We ran r²SCAN with a full core hole on an O atom (of a hydroxyl; neighbours Ga at 1.87 Å (which has 4 O), Zn at 2.02 Å (4 O); H at 0.970 Å; 0.97 Å from the defect) at interstitial H (charge +1; as a hydroxyl; nearest metals Ga at 2.5 Å, Zn at 2.5 Å, Zn at 2.6 Å, In at 2.8 Å and Ga at 3.0 Å) in a-In–Ga–Zn–O with cation ratio In:Ga:Zn = 1:2:1 (broadening width 1 eV, energies corrected to reproduce the experimental peak in ZnO) (remark: not checked against measurements; a learned potential made the glass) and found that its peak absorption cross section at the oxygen K edge (1st peak out of 2) is 1.16 Mb and its O K-edge absorption cross section at the 2nd of 2 peaks is 1.37 Mb.
We ran DD-r²SCAN on S on Ge's site next to a vacancy of Ge in diamond-cubic Ge (Fd-3m) (in its lowest form at each charge) (remark: the spin is unsure) and found that its lowest eigenvalue of the elastic dipole tensor in charge state 0 (positive for lattice expansion) is -10.9 eV, its P_2 (q = 0), elastic dipole tensor eigenvalue with P_1 ≤ P_2 ≤ P_3 (positive for expansion) is -10.9 eV and its largest principal value of the elastic dipole tensor in charge state 0 (positive for lattice expansion) is 1.1 eV.
When C replacing As adjacent to Ga on the As site (C_As–Ga_As) in zincblende GaAs (F-43m) (defect charge +1, Cs point symmetry) is calculated with RPBE at r²SCAN's lattice (remark: the structure may be metastable in r2SCAN; the ground state's spin is unsure), the C–Ga separation averaged over 4 neighbours of the defect's carbon atom (64-site supercell, single-k-point sampling) is 2.031 Å.
When a surface Co atom (bonded to 9 Co, and to 2 C of the adsorbate; 0.1 Å above the adsorbate-free surface's top heavy atom; one of 2 alike) beside intact adsorbed Pt(MeCp)Me3 on clean Co(0001) surface (coverage 1.19 × 10¹⁴ cm⁻²) is calculated with RPBE ΔSCF on r²SCAN+rVV10 geometries (remark: its lab check passed, but had no case like this; its calibration, in a metal, may not carry over; at best metastable, as a reacted form is lower; about the mean of a spin-split line), the E_B(Co 2p3/2) (E_F = 0, calibrated to one experimental line) is 778.13 eV.
We ran HSE06 hybrid DFT on Ga-on-Al substitution close to the Al2O3/In0.5Ga0.5As(001) interface, In0.5Ga0.5As cation-terminated (2.0 Å into the amorphous Al2O3 from interface 2, the lower cation-terminated (001) face of In0.5Ga0.5As against Al2O3, at a site bonded to 4 O) (remark: one site in one model; shallow levels aren't counted; includes a wider rearrangement of the stack) and found that its charge state with the lowest formation energy at every Fermi level in the In0.5Ga0.5As gap is 0.00 e.
We ran HSE06 on r²SCAN geometries on an O atom (bonded to 2 In, 1 Ga and 1 Zn; 2.89 Å from the defect) at an O vacancy holding one H (charge +1; as H on metal; the missing O was bonded to 2 In and 2 Zn; nearest metals Zn at 2.0 Å, In at 2.1 Å, In at 2.4 Å, Zn at 2.5 Å and Zn at 3.5 Å) in a-In–Ga–Zn–O with cation ratio In:Ga:Zn = 2:1:3 (remark: such values missed their lab check; a learned potential made the glass) and found that its C_Q (e²qQ/h) of ¹⁷O is 1.85 MHz.
When N on O's site next to N on O's site in alpha-quartz GeO2 (P3121) (charge +1, spin 1/2, about C1 symmetry, nucleus: O with 2 Ge at 1.72 to 1.75 Å, 3.66 Å from the atom with the most spin) is calculated with PBEsol on HSE06 geometries, the isotropic ¹⁷O HFCC is -4.70 MHz, the ¹⁷O dipolar hyperfine coupling T (A∥ = a_iso + 2T) is -2.15 MHz, the nuclear quadrupole coupling constant of ¹⁷O is -7.50 MHz and the Voronoi spin population of the atom is 0.013 electrons.
We ran transition-state theory on ωB97M-V//r²SCAN+rVV10 on the reaction Si-H* + SiCl4 → Si-SiCl3* + HCl (ligand exchange on a hydrogen-ended surface) on Si0.5Ge0.5(100)-(2×1):H surface (one H per dimer atom) (in-plane supercell area 1.22 nm²) (remark: not checked against measurements; one random arrangement of the alloy) and found that its lg(k/s⁻¹), adsorbed state → TS, at 300 °C is -5.5 and its lg(k/s⁻¹), adsorbed state → TS, at 400 °C is -2.7.
We ran r2SCAN meta-GGA on substitutional Al adjacent to interstitial Ni (Al_Si–Ni_i) in diamond cubic Si (charge -1, Cs symmetry, atom: the defect's Al, with 4 Si and 1 Ni as neighbours) and found that its highest local vibrational mode (LVM) frequency with only this atom allowed to move is 409 1/cm, its middle principal Einstein frequency of the atom with the rest of the lattice held fixed is 325 1/cm, its Einstein wavenumber along the softest principal axis (all other atoms fixed) is 273 1/cm and its highest single-atom vibrational wavenumber in a 64-site cell with one k-point and all other atoms frozen is 414 1/cm.
When an O atom (bonded to 1 In, 1 Ga and 1 Zn; 2.95 Å from the defect) at an O vacancy with one H 3.6 Å away (charge -1; as H on metal; the missing O was bonded to 4 Zn; the metals nearest to the vacant site are Zn at 1.6 Å, In at 1.6 Å, Zn at 1.9 Å, Zn at 3.3 Å and Zn at 3.5 Å) in amorphous In-Ga-Zn oxide (In:Ga:Zn = 1:3:6) is calculated with LAK on r²SCAN geometries (remark: such values missed their lab check; a learned potential made the glass; metals trap two of the electrons, and in HSE06 such forms are almost never as stable as charge +1), the C_Q (e²qQ/h) of ¹⁷O is 4.80 MHz.
When an In atom (bonded to 6 O; 3.51 Å from the defect) at an O vacancy holding two H (charge 0; as two H on metals; the missing O was bonded to 1 In, 2 Ga and 1 Zn; nearest metals Ga at 2.0 Å, Ga at 2.2 Å, In at 2.3 Å, Zn at 2.8 Å and Ga at 3.4 Å) in a-In–Ga–Zn–O with cation ratio In:Ga:Zn = 2:3:1 is calculated with r2SCAN meta-GGA (remark: such values missed their lab check, which had only other elements; a learned potential made the glass), the C_Q(¹¹⁵In) is -267 MHz and the EFG tensor asymmetry is 0.42.
We ran r2SCAN meta-GGA on the 8 non-hydroxyl O atoms (those within 4 Å of the defect) at interstitial H (charge +1; as a hydroxyl; nearest metals Zn at 2.6 Å, Zn at 2.6 Å, Zn at 2.7 Å, Zn at 3.1 Å and Ga at 3.4 Å) in amorphous Ga-Zn-O with Ga:Zn = 1:5 (remark: not checked against measurements; a learned potential made the glass; includes a lasting rearrangement of the glass; without the cell's charged background, about 0.2 eV higher per unit of positive charge) and found that its average initial-state O 1s core-level binding energy shift relative to the same atoms in the defect-free structure is 0.01 eV.
When a 4-atom Mn cluster on Ti(0001) (unreacted with the surface) is calculated with RPBE (remark: the same calculation in r2SCAN+rVV10 missed its lab check; rests on an intact structure that is metastable against reacting with the surface; the slab's magnetism may be an artefact; its magnetic state differs between methods), the energy of the heaped or upright form relative to the flat-lying form is 1.16 eV.
We ran r²SCAN+rVV10 on GaN with dual cation substitution by Be (12.5%) and Hf (12.5%) in the layered-hexagonal (h-BN-type) phase, layers held planar (cell and ions relaxed to zero stress, single Ga36Be6Hf6N48 SQS cell) (remark: not checked against measurements) and found that its energy relative to the wurtzite phase is 325.4 meV per formula unit.
When an O atom (bonded to 2 Ga and 1 Zn; 2.90 Å from the defect) at interstitial H (charge +1; as a hydroxyl; nearest metals Ga at 2.3 Å, Ga at 2.4 Å, Ga at 2.6 Å, Ga at 3.3 Å and Ga at 3.3 Å) in amorphous Ga-Zn-O with Ga:Zn = 2:1 is calculated with LAK on r²SCAN geometries (remark: such values missed their lab check; a learned potential made the glass), the C_Q (e²qQ/h) of ¹⁷O is 5.61 MHz.
We ran LAK on r²SCAN geometries on an In atom (neighbours O at 2.17, 2.17, 2.20, 2.23 and 2.34 Å; H at 1.93 Å; nearest metal Ga at 3.05 Å; 1.93 Å from the defect) at an O vacancy holding two H (charge +2; as one H on metal and a hydroxyl; the missing O was bonded to 2 In and 2 Zn; nearest metals In at 2.1 Å, In at 2.1 Å, Zn at 2.2 Å, Zn at 2.5 Å and Ga at 3.4 Å) in amorphous InGaZnO4 (cooled at 3 K/ps) (remark: such values missed their lab check, which had only other elements; a learned potential made the glass) and found that its C_Q(¹¹⁵In) is 264 MHz and its EFG tensor asymmetry is 0.01.
When bilayer GaSe-structure In2SSe in AbbA BccB stacking with S faces meeting at the interface (Se-In-In-S below, S-In-In-Se above) (stacking order: bottom → top, anions: uppercase) is calculated with DFT-LDA (remark: not checked against measurements), the energy of the valence band top measured from the vacuum level above is -5.914 eV and the E_CBM w.r.t. the vacuum above the top surface is -4.656 eV.
When hydroxylated MgO(111), with 13.1 bridging OH per nm², after replacing 6.6 OH per nm² by F (0.92 nm² cell) is calculated with RPBE//r²SCAN+rVV10, the vacuum level shift relative to the unmodified surface, referenced to the electrostatic potential deep in the slab is 1.75 eV.
We ran rev-vdW-DF2 on the band of the Mo-Cl stretch of Cl bonded to Mo (one mode per cell) at the reacting site after the step MoO2Cl2 → MoOCl2* + O* on clean Ir(111) surface (1.0 nm² per periodic cell) (remark: such values missed their lab check in r2SCAN+rVV10; the product may have lower forms) and found that its ω_harm is 401 1/cm.
When a free-standing (001) film of 6 cation layers cut from monoclinic (P21/c) Hf0.5Zr0.5O2 (Hf and Zr in alternate planes, with 4 H2O taken up on each face per 27 Å² cell) is calculated with r²SCAN+rVV10 (remark: not checked against measurements), the surface stress component parallel to the 5.11 Å lattice vector (positive = tensile) is -0.49 N/m, the surface stress component perpendicular to the 5.11 Å axis (positive in tension) is 0.32 N/m and the shear surface stress along the 5.11 Å cell edge (absolute value) is 0.15 N/m.
When an O atom (bonded to 2 Ga and 1 Zn; 2.79 Å from the defect) at interstitial H (charge -1; as a hydroxyl; nearest metals Zn at 2.4 Å, Zn at 2.4 Å, Ga at 2.8 Å, In at 2.9 Å and Ga at 3.0 Å) in a-In–Ga–Zn–O with cation ratio In:Ga:Zn = 2:1:1 is calculated with r2SCAN meta-GGA (remark: such values missed their lab check; a learned potential made the glass; it may ionize in a larger cell; metals trap two of the electrons, and in HSE06 such forms are almost never as stable as charge +1), the C_Q (e²qQ/h) of ¹⁷O is 4.76 MHz and the EFG tensor asymmetry is 0.67.
We ran RPBE//r²SCAN+rVV10 on the reaction Ga* + F* + C2H6(g) → Ga(C2H5)* + HF(g) at the added Ga atom (originally bonded to 6 F) on GaF3(01-12) surface with one added formula unit of GaF3 (2.01 nm² slab cell) (remark: not checked against measurements) and found that its ΔE of ligand uptake is 0.45 eV.
When the reaction N2* → 2 N* on Mo/Si-terminated tetragonal MoSi2(110) is calculated with RPBE//rev-vdW-DF2, the activation energy from the adsorbed reactant is 1.54 eV and the transition-state energy relative to the gas-phase reactant is 0.98 eV.
When a Ga atom (bonded to 4 O; 3.11 Å from the defect) at interstitial H (charge +1; as a hydroxyl; nearest metals Ga at 2.5 Å, Ga at 2.6 Å, In at 2.8 Å, Ga at 2.8 Å and Ga at 2.8 Å) in amorphous In-Ga-O with In:Ga = 1:5 is calculated with HSE06 on r²SCAN geometries (remark: such values missed their lab check; a learned potential made the glass; includes a lasting rearrangement of the glass), the ⁷¹Ga quadrupolar coupling constant C_Q is -29.5 MHz.
We ran LAK on r²SCAN geometries on amorphous In-Ga-Zn oxide (In:Ga:Zn = 1:4:1) (defect-free) (remark: such values missed their lab check; a learned potential made the glass) and found that its per-sample mean magnitude of the ¹⁷O nuclear quadrupole coupling constant C_Q, averaged across 8 quenched samples is 4.28 MHz, its mean absolute ¹⁷O quadrupolar coupling constant C_Q (minimum of 8 quenched samples) is 4.04 MHz, its mean absolute ¹⁷O quadrupolar coupling constant C_Q (maximum of 8 quenched samples) is 4.54 MHz, its 1σ variation of the mean ¹⁷O C_Q magnitude across 8 quenched samples is 0.16 MHz, its average absolute ⁶⁷Zn quadrupole coupling constant C_Q over 8 quenched models is 23.5 MHz and its lowest average absolute ⁶⁷Zn quadrupole coupling constant C_Q of 8 quenched models is 18.8 MHz.
We ran HSE06+D3(BJ) on an O dangling bond (backed by one Al and one H) near the interface of amorphous Al2O3 on monolayer WSe2 (0.9 Å into the amorphous Al2O3 from interface 2, total charge 0, reaction: O-H + H′2 → O-H′ + HH′) (remark: one path at one site in one model; an end point may not be fully relaxed; not checked against measurements) and found that its reaction energy is 0.00 eV.
We ran r²SCAN molecular dynamics on the recoil ejection of AlF from the surface of α-Al2O3(0001), initially bare, with O replaced by 2 F at 5.1 per nm² (outward normal recoil of the entire AlF group, E = 7.644 eV (2 Al-O + 2 Al-F bonds to the substrate, Al depth 1.15 Å from the topmost atom), 1.37 nm² lateral cell, 0 K, 1 trajectory) (remark: may be off, as the trajectory didn't conserve energy well) and found that its potential energy gain after 231.74 fs is 6.16 eV.
We ran r²SCAN on HSE06 geometries on Cl replacing O adjacent to N replacing O (Cl_O–N_O) in monoclinic ZrO2 (charge +3, spin 1/2, on the O site with 3 Zr at a mean 2.09 Å and the O site with 3 Zr at a mean 2.09 Å, about C1 symmetry, nucleus: Zr with 7 O at 2.07 to 2.29 Å, 3.02 Å from the atom with the most spin) (remark: the isotropic part is numerically unsure by about 3 MHz; the isotropic part lacks core polarization; in a test radical the isotropic part was over 25% off the all-electron value) and found that its isotropic component of the ⁹¹Zr hyperfine tensor is -10.8 MHz.
When Co on Ti's site in anatase TiO2 (I41/amd) (net spin 3 μB at charge 0 and 4 μB at charge -1, in a metastable form at charge 0) is calculated with HSE06 hybrid DFT (remark: the same atoms are lower as another defect; a lower electronic state was found; such energies were too low in their lab check), the vertical emission energy for radiative electron capture at charge state 0 is 1.66 eV.
We ran transition-state theory on HSE06-D3(BJ)//r²SCAN+rVV10 with a CCSD(T) cluster correction on the etch step (*C)3CF + HF(g) → (*C)2CF2 + *CH (HF breaking the C-C back bond) on diamond(111), with one F on each top C atom (0.88 nm² cell) (remark: r2SCAN+rVV10 missed its lab check on barriers) and found that its log10(r/s⁻¹) for barrier crossing per vacant site from the gas at 1 Torr and 25 °C is -176.2, its log10(r/s⁻¹) for barrier crossing per vacant site from the gas at 1 Torr and 250 °C is -99.6 and its log10(r/s⁻¹) for barrier crossing per vacant site from the gas at 1 Torr and 600 °C is -58.7.
When the reaction O-Fe(C5H5)* + H2 → O-FeH* + CpH (co-reactant's ligand exchange; following O-H* + FeCp2 → O-Fe(C5H5)* + CpH; the grafted Fe is bonded to one O and one OH of the surface) on hydroxylated (101) surface of α-cristobalite SiO2, 4.9 OH nm⁻², all single silanols (in-plane supercell area 1.63 nm²) is calculated with r²SCAN+rVV10, the ZPE contribution to the surface reaction barrier E_a, referenced to the adsorbed reactant is -0.06 eV, the zero-point vibrational energy (ZPVE) correction to the TS energy, relative to the separated reactants is 0.06 eV, the zero-point vibrational energy (ZPVE) correction to the adsorption energy of the reactant before it reacts is 0.12 eV and the zero-point correction to ΔE_rxn, from the separated reactants to the separated products is 0.15 eV.
When Ni(PF3)4 on Ni/Si-terminated NiSi(111) is calculated with detailed balance with unit sticking on optB88-vdW//rev-vdW-DF2 (remark: the same calculation in rev-vdW-DF2 missed its lab check on binding energies), the log₁₀ of the desorption rate coefficient in s⁻¹ at 200 °C is 9.8, the log₁₀ of the desorption rate coefficient in s⁻¹ at 300 °C is 11.0 and the log₁₀ of the desorption rate coefficient in s⁻¹ at 400 °C is 11.8.